First-principles data

compound, symmetry, method, result
CuPtRhS₄, Imma, r2SCAN, me*[010] 0.39 m_e; me* along a 0.47 m_e; electron effective mass along c 0.61 m_e
B₂C₂Ni₂ScY, P4mm, r2SCAN, bulk modulus B 176 GPa